Simulation summary

When the reaction PH3(g) → PH2* + H* (dissociative adsorption) at the two atoms of one dimer (bare Si and bare Si) on clean Si(001)-2×1 with a single Ge atom at the nearest non-bonded equivalent surface site (slab model with a 2.36 nm² lateral cell) is calculated with r2SCAN+rVV10, the P-Si distance at the transition state (a bond that the reaction forms) is 2.28 Å, the H-Si distance at the transition state (a bond that the reaction forms) is 2.04 Å, the P-H distance at the transition state (a bond that the reaction breaks) is 1.58 Å and the lower bound on the transition state's imaginary frequency is 919 cm-1.

We ran r2SCAN+rVV10 on the reaction PH3(g) → PH2* + H* (dissociative adsorption) at the two atoms of one dimer (bare Si and bare Si) on clean Si(001)-2×1, with one P atom in the nearest like top site that isn't bonded to the site (2.36 nm² cell) and found that its P-Si distance at the transition state (a bond that the reaction forms) is 2.28 Å, its H-Si distance at the transition state (a bond that the reaction forms) is 2.08 Å, its P-H distance at the transition state (a bond that the reaction breaks) is 1.57 Å and its lower bound on the transition state's imaginary frequency is 901 cm-1.